[PBEsol] Co3Zn (R-3m), (11-20) surface, 6.3 Å film: E_surf = 2.36 J/m^2
[r2SCAN] Mg1 Rh2 Zn2(100) surface (P4/mbm), 6.9 Å film: E_surf = 1.68 J/m^2
[r2SCAN] Rh3Al (I4/mmm), (100) surface, 3.8 Å film: E_surf = 2.46 J/m^2
[r2SCAN] RuN2 (Pnnm), (100) surface, 10.2 Å film (remark: doubtful: it includes the strain energy of another functional's geometry): E_surf = 2.51 J/m^2
[r2SCAN] Co1 Ge1 Nb1(001) surface (Pnma), 10.6 Å film: E_surf = 2.89 J/m^2
[r²SCAN-L] Ti7Mn2 (C2/m), (110) surface, 11.5 Å film (remark: doubtful: it includes the strain energy of another functional's geometry): E_surf = 2.20 J/m^2
[PBEsol] N5 Nb4(110) surface (I4/m), 14.5 Å film: E_surf = 2.46 J/m^2
[SCAN+rVV10] gallium phosphide(001) surface (P4_2/mnm), 5.8 Å film (remark: doubtful: it includes the strain energy of another functional's geometry): E_surf = 0.96 J/m^2 [observed: GaP (F-43m): surface energy 2.6 J/m² (single crystal, (100) face, indentation bend fracture)]